Computed values

Compound, Symmetry, Case, Functional, Remark, Result
Cu2O, Pn-3m, "Zn on Cu's site next to a vacancy of Cu, charge 0", DFT (r2SCAN), "such values missed their lab check, which had only other elements", "initial-state Cu 2p core-level binding-energy shift relative to the perfect crystal, averaged over 4 atoms 2.7 Å from the defect center 0.15 eV; initial-state Cu 2p core-level binding-energy shift relative to the perfect crystal, averaged over 3 atoms 3.2 Å from the defect center -0.05 eV; initial-state Cu 2p core-level binding-energy shift relative to the perfect crystal, averaged over 4 atoms 3.7 Å from the defect center -0.08 eV"
thermal Ir ALD on Ir(211) (Ir(hfac)(CO)₂/purge/NH₃/purge), -, "doses: 10 Pa for 2 s then 100 Pa for 10 s, with 5 s purges, hfac: hexafluoroacetylacetonate", a mean-field microkinetic model on RPBE//rev-vdW-DF2 (worse than guessing on published processes), "this model missed its lab check; every site acts as a step edge in the model; the precursor already loosens a ligand as it lands; the model has no sink for the precursor's carbon, so any that stays limits growth", "ALD window lower temperature limit, 50–400 °C scan 225 °C"
SiHCl₃ adsorbed on the Si-terminated NbSi₂(101̄2) surface pre-covered by 6.5 Br nm⁻², -, A = 1.53 nm², optB88-vdW//rev-vdW-DF2, the same calculation in rev-vdW-DF2 missed its lab check on clean surfaces; the surface itself rearranges, "adsorption energy, with more negative values meaning stronger binding -0.46 eV"
"initially bare tetragonal SrTiO3(001), TiO2-ended, after replacing 5.0 O per nm² by 2 Cl each", -, "removal of one surface atom as SrCl2(g), 1.21 nm² cell", r2SCAN+rVV10, "not checked against measurements; a rebuilt layer, which a real surface needn't reach; an upper bound", "energy cost of removal at the easiest site found, with any ligands abstracted from the surface 5.42 eV"
amorphous In-Zn oxide (In:Zn = 1:5), -, "O atom (neighbours Zn at 1.94 Å (which has 4 O), Zn at 2.02 Å (4 O), Zn at 2.10 Å (4 O), In at 2.11 Å (5 O)), defect-free, quenched sample 3, 1 eV broadening, energy scale calibrated to ZnO's measured peak", r2SCAN with half a core hole, not checked against measurements; a learned potential made the glass, "σ_peak (O K-edge absorption, 1st of 3 peaks) 0.70 Mb; O K-edge XAS peak cross-section (peak 2 of 3) 0.75 Mb; σ_abs at the 3rd of 3 O K-edge peaks 1.19 Mb"
reaction Rh(EtCp)(cod)* + O* → Rh(EtCp)* + cyclo[CH(O)CH2CH2CHCHCH2CH2CH]* on Rh(211) precovered with 7.9 O per nm², -, "1.78 nm² cell, cod: 1,5-cyclooctadiene", rev-vdW-DF2, "this method missed its lab check on clean surfaces' barriers; the layer rearranges into a higher form than its reference, and a lower one may exist; the barrier may be too high, as the path starts above the reactants' lowest state; only an estimate, as no saddle converged", activation energy E_a (reference: reactants adsorbed separately) 2.22 eV
V_Ga near the SiO₂/Al₀.₂₅Ga₀.₇₅N interface on the polar faces of Al₀.₂₅Ga₀.₇₅N, -, "0.8 Å into the Al0.25Ga0.75N from interface 1, the metal face, (0001), of Al0.25Ga0.75N against SiO2, at a site bonded to 3 N + 1 O", HISS, one site in one model; includes a wider rearrangement of the stack; not converged with the cell's size; the same calculation in HSE06 missed its lab check, (-2/-3) charge transition level above the VBM of Al₀.₂₅Ga₀.₇₅N 3.30 eV
Ni(111) whose terrace holds 1.2 Br atoms per nm², -, "etch step *Ni + *Br → NiBr(g) (the Ni is an adatom, and takes Br from the terrace), cell area 0.83 nm²", r2SCAN+rVV10, the open-shell product is less sure, ZPE(separated products) − ZPE(reactants) -0.03 eV
copper (Cu), Fm3̄m, "(100) cleavage through a layer of substitutional Y on Cu sites, Y coverage 3.92 atoms nm⁻² or 1 per 4 primitive 1×1 cells, no net cell charge, cleavage through a 1.79 Å interlayer gap", DFT (r2SCAN), -, decohesion energy without relaxation at a separation of 2.2 Å beyond the equilibrium interplanar spacing 2.724 J m-2; unrelaxed cleavage energy at full separation 3.049 J m-2
2H-aluminum nitride, -, "Li at the Al position (Li_Al), M_tot = 1 μ_B at q = -1, M_tot = 0 μ_B at q = -2", DFT (r2SCAN), this method missed its lab check, charge-state transition level (-1/-2) referenced to the VBM 1.34 eV; charge-state transition level (-1/-2) under the CBM 3.56 eV
"a C dangling bond (backed by three Si, a C adatom over a second-layer C) near the interface of SiO2 on the polar faces of 4H-SiC", -, "0.5 Å into the amorphous SiO2 from interface 1, the Si face, (0001), of 4H-SiC against SiO2, total charge 0, reaction: among the atoms of C• + H2O, a step that breaks Si-C and O-H and forms C-H", RPBE, one path at one site in one model; the start is hardly a minimum; not checked against measurements, ΔE_rxn -2.98 eV
"gallium zinc oxide (amorphous, 2 Ga per 1 Zn)", -, "O atom (of a hydroxyl; neighbours Zn at 1.93 Å (which has 4 O), Ga at 1.94 Å (6 O); H at 0.973 Å; 0.97 Å from the defect) at interstitial H (charge -1; as a hydroxyl; nearest metals Zn at 2.3 Å, Ga at 2.4 Å, Zn at 2.9 Å, Ga at 2.9 Å and Ga at 3.1 Å)", HSE06 on r2SCAN geometries, "such values missed their lab check; a learned potential made the glass; metals trap two of the electrons; includes a lasting rearrangement of the glass; the sign means little, as η is near 1", ¹⁷O quadrupolar coupling constant C_Q 6.25 MHz; electric-field-gradient (EFG) asymmetry η 0.94